Calculated properties

* Pb adatom on free-standing graphene with a H-passivated six-atom pore (one ring missing), one H on each of the 6 rim atoms: r2SCAN+rVV10 (remark: not checked against measurements) out-of-plane migration barrier through the layer from the landing site 1.92 eV
* 1T-SnS2 monolayer, free-standing, with one top-side S point vacancy and one Mn atom: r2SCAN+rVV10 (remark: not checked against measurements; a trap on the path costs more to leave; from below, a trap on the path costs more to leave; assumes that the spin changes freely) energy barrier for penetration through the sheet from above, measured from the landing site 0.89 eV, E_b(bottom→top) through the sheet, referenced to the landing site 1.58 eV
* one Y atom on free-standing monolayer 1H-MoS2 with a vacancy of one Mo and all its six S neighbours: rev-vdW-DF2 on r2SCAN+rVV10 geometries (remark: not checked against measurements; the empty opening is metastable; leaving the opening costs more) out-of-plane migration barrier through the layer from the landing site 0.54 eV
* Ag on free-standing 1L h-BN with a V_B under +4% biaxial strain (tensile): HSE06+rVV10 on r2SCAN+rVV10 geometries (remark: not checked against measurements; leaving the opening costs more) out-of-plane migration barrier through the layer from the landing site 1.17 eV
* one Sb atom on free-standing monolayer 1H-MoSe2 with O in place of one Se of the upper face: r2SCAN+rVV10 (remark: not checked against measurements; assumes that the spin changes freely) energy barrier for penetration through the sheet from above, measured from the landing site 4.55 eV, E_b(bottom→top) through the sheet, referenced to the landing site 4.38 eV
* one Mg atom on unsupported perfect graphene: RPBE on r2SCAN+rVV10 geometries (remark: not checked against measurements) out-of-plane migration barrier through the layer from the landing site 9.89 eV
* one K atom on free-standing graphene with a divacancy whose 4 rim atoms are replaced by O: RPBE on r2SCAN+rVV10 geometries (remark: not checked against measurements) out-of-plane migration barrier through the layer from the landing site 3.43 eV
* Sn adatom on a free-standing 1H-MoS2 monolayer containing a single top-layer S vacancy: HSE06+rVV10 on r2SCAN+rVV10 geometries (remark: not checked against measurements; assumes that the spin changes freely) energy barrier for penetration through the sheet from above, measured from the landing site 6.92 eV, E_b(bottom→top) through the sheet, referenced to the landing site 5.13 eV
* one calcium atom on free-standing monolayer 1H-MoS2 with a vacancy of one molybdenum and three of its sulfur neighbours (cut from the upper face): RPBE on r2SCAN+rVV10 geometries (remark: not checked against measurements; leaving the opening costs more) energy barrier for penetration through the sheet from above, measured from the landing site 1.26 eV, E_b(bottom→top) through the sheet, referenced to the landing site 1.27 eV
* isolated Re adatom on free-standing graphene containing a Stone-Wales defect: r2SCAN+rVV10 (remark: not checked against measurements) out-of-plane migration barrier through the layer from the landing site 3.34 eV
* one sodium atom on an unsupported, defect-free monolayer of 1T-HfS2: HSE06+rVV10 on r2SCAN+rVV10 geometries (remark: not checked against measurements; may not be converged) out-of-plane migration barrier through the layer from the landing site 5.33 eV
* single K atom on free-standing monolayer 1H-MoS2 with a single Mo vacancy: rev-vdW-DF2 on r2SCAN+rVV10 geometries (remark: not checked against measurements) out-of-plane migration barrier through the layer from the landing site 2.62 eV